Calculated properties

| Compound | Case | Method | Remark | Ga 1s binding energy shift in the initial-state approximation, relative to the Ga mean in the pristine film [eV] | Ga 1s binding energy shift in the initial-state approximation, relative to the same atom without the defect [eV] |
|---|---|---|---|---|---|
| amorphous In-Ga oxide (In:Ga = 1:5) | Ga atom (bonded to 4 O; 2.31 Å from the defect) at an O vacancy holding two H (charge +2; as one H on metal and a hydroxyl; the missing O was bonded to 3 Ga; nearest metals Ga at 1.9 Å, Ga at 2.2 Å, Ga at 2.3 Å, In at 3.5 Å and Ga at 3.7 Å) | r2SCAN | not checked against measurements; a learned potential made the glass; without the cell's charged background, about 0.2 eV higher per unit of positive charge; with the core hole its sign may differ | 0.27 | 0.35 |
| amorphous InGaO_x (In/Ga = 3/1) | Ga atom (neighbours O at 1.84, 1.87, 1.91, 2.01 and 2.10 Å; nearest metal In at 3.04 Å; 2.38 Å from the defect) at an O vacancy (charge +2; the missing O was bonded to 3 In and 1 Ga; nearest metals In at 2.1 Å, Ga at 2.4 Å, In at 2.5 Å, In at 2.7 Å and Ga at 3.3 Å) | r2SCAN | not checked against measurements; a learned potential made the glass; without the cell's charged background, about 0.2 eV higher per unit of positive charge; with the core hole its sign may differ | 0.16 | 0.47 |
| amorphous InGaZnO_x (In/Ga/Zn molar ratio 1/3/6) | Ga atom (bonded to 4 O; 3.30 Å from the defect) at an O vacancy holding one H (charge +1; as H on metal; the missing O was bonded to 1 Ga and 3 Zn; nearest metals Ga at 1.8 Å, Zn at 2.0 Å, Zn at 2.3 Å, Zn at 2.8 Å and Ga at 3.4 Å) | r2SCAN | not checked against measurements; a learned potential made the glass; without the cell's charged background, about 0.2 eV higher per unit of positive charge; with the core hole its sign may differ | 0.07 | -0.04 |
| amorphous InGaO_x (In/Ga = 1/1) | Ga atom (bonded to 4 O; 2.60 Å from the defect) at interstitial H (charge -1; as a hydroxyl; nearest metals Ga at 2.4 Å, Ga at 2.6 Å, Ga at 2.6 Å, In at 2.7 Å and In at 3.4 Å) | r2SCAN | not checked against measurements; a learned potential made the glass; metals trap two of the electrons, and in HSE06 such forms are almost never as stable as charge +1; without the cell's charged background, about 0.2 eV higher per unit of positive charge; with the core hole its sign may differ | 0.11 | 0.44 |
| amorphous GaZnO_x (Ga/Zn = 5/1) | Ga atom (with a share of the trapped electrons; neighbours O at 1.89, 1.93 and 1.96 Å; H at 2.13 Å; nearest metal Ga at 2.51 Å; 1.59 Å from the defect) at an O vacancy holding one H (charge -1; as H on metal; the missing O was bonded to 3 Ga; nearest metals Ga at 1.6 Å, Ga at 2.1 Å, Ga at 2.2 Å, Zn at 3.2 Å and Ga at 3.6 Å) | r2SCAN | not checked against measurements; a learned potential made the glass; metals trap two of the electrons; without the cell's charged background, about 0.2 eV higher per unit of positive charge; with the core hole its sign may differ | 0.20 | 0.02 |
| amorphous GaZnO_x (Ga/Zn = 2/1) | Ga atom (bonded to 4 O; 3.16 Å from the defect) at interstitial H (charge -1; as a hydroxyl; nearest metals Zn at 2.3 Å, Ga at 2.4 Å, Zn at 2.9 Å, Ga at 2.9 Å and Ga at 3.1 Å) | r2SCAN | not checked against measurements; a learned potential made the glass; metals trap two of the electrons; includes a lasting rearrangement of the glass; without the cell's charged background, about 0.2 eV higher per unit of positive charge; with the core hole its sign may differ | 0.34 | -0.15 |
| amorphous GaZnO_x (Ga/Zn = 1/5) | Ga atom (neighbours O at 1.83, 1.84, 1.89 and 1.90 Å; nearest metal Zn at 2.78 Å; 2.92 Å from the defect) at an O vacancy (charge +2; the missing O was bonded to 1 Ga and 2 Zn; nearest metals Zn at 1.8 Å, Zn at 1.8 Å, Ga at 2.9 Å, Zn at 3.1 Å and Zn at 3.5 Å) | r2SCAN | not checked against measurements; a learned potential made the glass; without the cell's charged background, about 0.2 eV higher per unit of positive charge; with the core hole its sign may differ | 0.61 | 0.60 |
| amorphous GaZnO_x (Ga/Zn = 1/1) | Ga atom (bonded to 5 O; 3.95 Å from the defect) at an O vacancy holding one H (charge +1; as H on metal; the missing O was bonded to 1 Ga and 3 Zn; nearest metals Zn at 1.9 Å, Zn at 1.9 Å, Ga at 2.0 Å, Zn at 2.4 Å and Zn at 3.7 Å) | r2SCAN | not checked against measurements; a learned potential made the glass; without the cell's charged background, about 0.2 eV higher per unit of positive charge; with the core hole its sign may differ | -0.19 | 0.15 |
| amorphous InGaZnO4 | Ga atom (bonded to 5 O; to 4 O without the defect; 2.59 Å from the defect) at interstitial H (charge +1; as a hydroxyl; nearest metals Zn at 2.6 Å, In at 2.6 Å, Ga at 2.6 Å, In at 2.7 Å and Zn at 2.8 Å) | r2SCAN | not checked against measurements; a learned potential made the glass; includes a lasting rearrangement of the glass; without the cell's charged background, about 0.2 eV higher per unit of positive charge; with the core hole its sign may differ | 0.02 | 0.38 |
| amorphous InGaO_x (In/Ga = 2/1) | Ga atom (bonded to 4 O; to 5 O without the defect; 2.64 Å from the defect) at interstitial H (charge -1; as H on metal; nearest metals Ga at 1.5 Å, In at 2.5 Å, Ga at 2.6 Å, Ga at 3.1 Å and In at 3.4 Å) | r2SCAN | not checked against measurements; a learned potential made the glass; usually not the lowest form at this charge; includes a lasting rearrangement of the glass; without the cell's charged background, about 0.2 eV higher per unit of positive charge; with the core hole its sign may differ | -0.01 | 0.15 |
| amorphous InGaZnO_x (In/Ga/Zn molar ratio 1/3/2) | Ga atom (bonded to 4 O; 3.57 Å from the defect) at an O vacancy holding two H (charge +2; as one H on metal and a hydroxyl; the missing O was bonded to 1 Ga and 3 Zn; nearest metals Zn at 1.8 Å, Zn at 1.9 Å, Ga at 2.2 Å, Zn at 2.9 Å and Ga at 3.3 Å) | r2SCAN | not checked against measurements; a learned potential made the glass; without the cell's charged background, about 0.2 eV higher per unit of positive charge; with the core hole its sign may differ | 0.29 | 0.17 |
| amorphous In-Ga-Zn oxide (In:Ga:Zn = 2:1:3) | Ga atom (bonded to 4 O; 1.94 Å from the defect) at an O vacancy (charge +2; the missing O was bonded to 2 Ga and 2 Zn; nearest metals Ga at 1.9 Å, Zn at 2.4 Å, Ga at 2.4 Å, Zn at 2.5 Å and Zn at 3.6 Å) | r2SCAN | not checked against measurements; a learned potential made the glass; includes a lasting rearrangement of the glass; without the cell's charged background, about 0.2 eV higher per unit of positive charge; with the core hole its sign may differ | 0.28 | 0.42 |